Calculated properties

[scalar-relativistic PBE0] an isolated pair of neutral K and Ag atoms, lowest electronic state found, spin-unrestricted (remark: unlike r2SCAN's): net number of unpaired spins (0.4 Å apart) = 2, net number of unpaired spins (0.45 Å apart) = 2